When amorphous Ru46W28N26 with one W atom replaced by Au (mean value over the sites sampled) is calculated with PBEsol on r²SCAN geometries (remark: not checked against measurements; a learned potential made the glass; only 1 site gave a value; sites were chosen for an easy hop of the host's atom), the energy gained on bringing a W vacancy from far away to a neighbouring site is -0.91 eV and the vacancy-hop activation energy relative to W self-diffusion (migration barrier difference minus binding energy) is 0.84 eV. When Mg on W's site in amorphous W50Si20N30 (mean over sites) is calculated with r²SCAN (remark: not checked against measurements; a learned potential made the glass; only 2 sites gave a value; sites were chosen for an easy hop of the host's atom), the energy gained on bringing a W vacancy from far away to a neighbouring site is 0.33 eV and the vacancy-hop activation energy relative to W self-diffusion (migration barrier difference minus binding energy) is -1.87 eV.